First-principles data

AlH(CH<sub>3</sub>)<sub>2</sub>Cl adsorbed on CoAl(110) exposing both Al and Co atoms by rev-vdW-DF2 (remark: some starts fell apart, so it may be short-lived) -> d<sub>min</sub>(Al–Co), adsorbate Al to surface Co 2.54 Å, shortest Al(adsorbate)–Al(surface) bond length 3.08 Å, d<sub>min</sub>(Cl–Co), adsorbate Cl to surface Co 2.32 Å, d<sub>min</sub>(H–Co), adsorbate H to surface Co 1.53 Å, r(Al–C) within the adsorbate 1.97 Å, r(Al–Cl) within the adsorbate 2.52 Å